According to hybrid DFT (HSE06), a complex of calcium replacing zirconium and an oxygen vacancy defect (CaZr–VO) in monoclinic ZrO2 (charge -1, spin 1/2, on the O site with 3 Zr at a mean 2.09 Å, about C1 symmetry, nucleus: Ca with 6 O at 2.19 to 2.36 Å, part of the defect, 4.06 Å from the atom with the most spin) (remark: the isotropic part lacks core polarization) has a smallest-magnitude principal value of the ⁴³Ca hyperfine tensor of -13.7 MHz, an intermediate-magnitude principal value of the ⁴³Ca hyperfine tensor of -14.0 MHz and a principal ⁴³Ca hyperfine coupling largest in magnitude of -19.3 MHz.